| Crystal | Case | Functional | Remark | Zn 2p core-level binding energy shift relative to the Zn average in the defect-free film [eV] |
|---|---|---|---|---|
| InGaZnO4 (amorphous, low density, 4.75 g/cm³) | Zn atom (neighbours O at 1.85, 1.88, 1.92 and 2.47 Å; nearest metal Ga at 2.94 Å; 3.18 Å from the defect) at interstitial H (charge +1; as a hydroxyl; nearest metals Ga at 2.4 Å, In at 2.7 Å, Zn at 2.9 Å, In at 2.9 Å and Zn at 3.2 Å) | HSE06 ΔSCF on r2SCAN geometries | not checked against measurements; a learned potential made the glass; without the cell's charged background, about 0.2 eV higher per unit of positive charge | 0.53 |